First-principles data

1. Σ5 (310) symmetric tilt grain boundary about the [001] axis in L12 Al3Sc, with Ta substituting for Al, areal solute density 0.95 atoms/nm²: RPBE (remark: not checked against measurements) segregation energy from the same sort of site in bulk Al3Sc (negative if bound) (most stable site) -1.33 eV